Simulation summary

Compound; Symmetry; Method; Result
ScKSeS; No. 160; DFT-r2SCAN; "u_rms of S along c at 298 K 0.092 Å; rms displacement of S perpendicular to c at 298 K 0.090 Å"
CoBiSbO₆; No. 102; r²SCAN+U; "u_rms of Bi along c at 298 K 0.051 Å; rms displacement of Bi perpendicular to c at 298 K 0.060 Å; u_rms of Co along c at 298 K 0.057 Å; rms displacement of Co perpendicular to c at 298 K 0.073 Å; u_rms of Sb along c at 298 K 0.050 Å; rms displacement of Sb perpendicular to c at 298 K 0.058 Å"
Ga₃Ti₂Zr₃; No. 193; DFT-r2SCAN; "u_rms of Zr along c at 298 K 0.074 Å; rms displacement of Zr perpendicular to c at 298 K 0.070 Å; u_rms of Ti along c at 298 K 0.066 Å; rms displacement of Ti perpendicular to c at 298 K 0.078 Å; u_rms of Ga along c at 298 K 0.091 Å; rms displacement of Ga perpendicular to c at 298 K 0.072 Å"
K2AuPO4; P21/m; DFT-r2SCAN; "rms vibrational amplitude of K in the a direction at 298 K 0.154 Å; r.m.s. amplitude of vibration of potassium parallel to the b axis at 298 K 0.147 Å; u_rms of K along c at 298 K 0.123 Å; rms vibrational amplitude of Au in the a direction at 298 K 0.134 Å; r.m.s. amplitude of vibration of gold parallel to the b axis at 298 K 0.099 Å; u_rms of Au along c at 298 K 0.129 Å"
Ba₅P₉; No. 43; r²SCAN+rVV10; "rms vibrational amplitude of Ba in the a direction at 298 K 0.125 Å; r.m.s. amplitude of vibration of barium parallel to the b axis at 298 K 0.116 Å; u_rms of Ba along c at 298 K 0.118 Å; rms vibrational amplitude of P in the a direction at 298 K 0.114 Å; r.m.s. amplitude of vibration of phosphorus parallel to the b axis at 298 K 0.127 Å; u_rms of P along c at 298 K 0.142 Å"
CrFe₃Zn₂O₈; No. 166; r²SCAN+U; "u_rms of O along c at 298 K 0.068 Å; rms displacement of O perpendicular to c at 298 K 0.070 Å"
CuHPO₄; No. 148; DFT-r2SCAN; "u_rms of O along c at 298 K 0.100 Å; rms displacement of O perpendicular to c at 298 K 0.103 Å"
FeYBaO₄; No. 62; r²SCAN+U; "rms vibrational amplitude of Ba in the a direction at 298 K 0.083 Å; r.m.s. amplitude of vibration of barium parallel to the b axis at 298 K 0.076 Å; u_rms of Ba along c at 298 K 0.082 Å; rms vibrational amplitude of Y in the a direction at 298 K 0.064 Å; r.m.s. amplitude of vibration of yttrium parallel to the b axis at 298 K 0.060 Å; u_rms of Y along c at 298 K 0.062 Å"
TmCuW2O8; P2/c; DFT-r2SCAN; "rms vibrational amplitude of W in the a direction at 298 K 0.067 Å; r.m.s. amplitude of vibration of tungsten parallel to the b axis at 298 K 0.077 Å; u_rms of W along c at 298 K 0.073 Å; rms vibrational amplitude of O in the a direction at 298 K 0.092 Å; r.m.s. amplitude of vibration of oxygen parallel to the b axis at 298 K 0.101 Å; u_rms of O along c at 298 K 0.093 Å"
CrIn₂ScO₆; No. 146; r²SCAN+U; "u_rms of Sc along c at 298 K 0.065 Å; rms displacement of Sc perpendicular to c at 298 K 0.063 Å; u_rms of In along c at 298 K 0.068 Å; rms displacement of In perpendicular to c at 298 K 0.061 Å; u_rms of Cr along c at 298 K 0.058 Å; rms displacement of Cr perpendicular to c at 298 K 0.055 Å"
SnIn₂O₅; No. 62; DFT-r2SCAN; "rms vibrational amplitude of In in the a direction at 298 K 0.073 Å; r.m.s. amplitude of vibration of indium parallel to the b axis at 298 K 0.074 Å; u_rms of In along c at 298 K 0.077 Å; rms vibrational amplitude of Sn in the a direction at 298 K 0.062 Å; r.m.s. amplitude of vibration of tin parallel to the b axis at 298 K 0.052 Å; u_rms of Sn along c at 298 K 0.066 Å"
Zr₂ON₂; No. 139; DFT-r2SCAN; "u_rms of Zr along c at 298 K 0.072 Å; rms displacement of Zr perpendicular to c at 298 K 0.065 Å; u_rms of O along c at 298 K 0.078 Å; rms displacement of O perpendicular to c at 298 K 0.146 Å; u_rms of N along c at 298 K 0.100 Å; rms displacement of N perpendicular to c at 298 K 0.069 Å"
Cr₂As; No. 129; DFT-r2SCAN; "u_rms of Cr along c at 298 K 0.080 Å; rms displacement of Cr perpendicular to c at 298 K 0.094 Å; u_rms of As along c at 298 K 0.077 Å; rms displacement of As perpendicular to c at 298 K 0.082 Å"
NbGaCa₂O₆; No. 14; DFT-r2SCAN; "rms vibrational amplitude of Ca in the a direction at 298 K 0.081 Å; r.m.s. amplitude of vibration of calcium parallel to the b axis at 298 K 0.081 Å; u_rms of Ca along c at 298 K 0.083 Å; rms vibrational amplitude of Ga in the a direction at 298 K 0.061 Å; r.m.s. amplitude of vibration of gallium parallel to the b axis at 298 K 0.060 Å; u_rms of Ga along c at 298 K 0.059 Å"
inverse spinel SnZn₂O₄; No. 74; DFT-r2SCAN; "rms vibrational amplitude of O in the a direction at 298 K 0.076 Å; r.m.s. amplitude of vibration of oxygen parallel to the b axis at 298 K 0.071 Å; u_rms of O along c at 298 K 0.074 Å"
Al₃MnZn₂S₈; No. 166; DFT-r2SCAN; "u_rms of Zn along c at 298 K 0.093 Å; rms displacement of Zn perpendicular to c at 298 K 0.092 Å; u_rms of Mn along c at 298 K 0.078 Å; rms displacement of Mn perpendicular to c at 298 K 0.087 Å; u_rms of Al along c at 298 K 0.091 Å; rms displacement of Al perpendicular to c at 298 K 0.088 Å"